Calculated properties

Calculations on MgZnO2 (Pmc21) with Ge on 6.25% of the Mg sites (1.3×10²¹ cm⁻³) (ordered alloy, periodic array of neutral dopants, at the undoped r2SCAN lattice, no spin-orbit coupling) with LAK on r2SCAN geometries (remark: not checked against measurements; the valence band edge is ill-defined) yield a calculated first moment of the second-lowest in-gap impurity band, measured from the VBM of 1.50 eV, a calculated bottom of the second-lowest impurity band in the gap above the valence band edge of 1.34 eV, a calculated E_top(second-lowest impurity band, in gap) − E_VBM of 1.54 eV, a filling of the second-lowest impurity band in the gap of 100 %, a Ge character of the second-lowest impurity band in the band gap of 30 % and a germanium-neighbour weight of the 2nd-lowest impurity band in the gap of 53 %. Calculations on interstitially dissolved hydrogen just under the stepped (10-15) face of ruthenium (energetically most favourable site 2.15–4.3 Å into the slab, at 1.0 H atoms per square nanometre) with rev-vdW-DF2 yield an incorporation energy of H with μ_H = ½ E(H2) (gas-phase molecule, negative if exothermic) of 0.36 eV. Calculations on the reaction ZrCl4 → ZrCl3* + Cl* (dissociative adsorption) on bare β-Si3N4(0001) (1.50 nm² surface cell) with r2SCAN+rVV10 (remark: this method missed its lab check on barriers; a higher saddle may lie on the way; other bonds change too) yield a ΔE‡ relative to the adsorbed reactants of 2.20 eV, a ΔE_TS (vs. separated reactants) of -3.76 eV and a backward energy barrier of 2.20 eV. With CCSD(T) with measured sublimation enthalpies, we obtain for the gas–solid reaction WOF4(g) + 3 H2(g) -> W(s) + H2O(g) + 4 HF(g) a reaction enthalpy at 298 K of 1.46 eV. With r2SCAN+rVV10//rev-vdW-DF2, we obtain for the reaction CHCHCHCHCHO* + O* → CHCHCHCHCO* + OH* on the Pt(111) surface (remark: not checked against measurements) a reaction energy E_rxn, non-interacting separate adsorbates of -0.49 eV. Calculations on Zn interstitial migration in hexagonal niobium(III) nitride (space group P-6m2, hexagonal) with RPBE on r2SCAN geometries (remark: not checked against measurements) yield a migration barrier within the (001) plane of 2.79 eV, an upper bound on the 3D migration barrier of 3.78 eV and a solution energy at the highest saddle point, relative to bulk Zn of 11.03 eV. Calculations on an extra oxygen atom in an interstitial position near the SiO2/SiC(1-100) boundary (4H polytype) (bonded to 1 C + 1 Si at q = +2 and to 3 Si at q = -2, 4H-SiC, 1.8 Å from interface 2) with DFT (r2SCAN) (remark: one site in one model; a metastable level in HSE06; includes a wider rearrangement of the stack; the same calculation in HSE06 missed its lab check) yield an E(-1/-2) − E_V in terms of the 4H-SiC valence band edge of 1.81 eV. Calculations on an Ir dopant on a Si site in low quartz (silicon(IV) oxide) (charge -2, spin 1/2, about C1 symmetry, nucleus: Ir with 4 O at 1.98 to 2.05 Å, part of the defect and with the most spin) with hybrid DFT (HSE06) (remark: transition-metal guests' couplings missed their lab check; much of the isotropic part may be the PAW potential's error; the PAW potential made test molecules' isotropic parts too large; the orbital term is left out, and may be large; the isotropic part lacks core polarization; in a test radical the isotropic part was over 25% off the all-electron value) yield an isotropic ¹⁹³Ir hyperfine coupling a of -59.1 MHz.